First-principles data

At the HISS level, the hydrogen interstitial (H_i) in the vicinity of the monolayer WSe2/a-Al2O3 interface (0.4 Å into the monolayer WSe2 from interface 2, bonded to 1 O at charge +1, bonded to 1 Al at charge -1, Fermi level at the VBM of monolayer WSe2, against H2 molecules) (remark: one site in one model; includes a wider rearrangement of the stack; not converged with the cell's size; not checked against measurements) shows an E_f (q = -1) of 2.14 eV.
At the rev-vdW-DF2 level, NH2NH on Ru(0001) with 1.3 dmpd nm⁻² preadsorbed (1.59 nm² cell, dmpd: 2,4-dimethylpentadienyl) (remark: this method missed its lab check on clean surfaces) shows a reaction energy of formation from gaseous NH3 and gaseous H2 of 0.34 eV.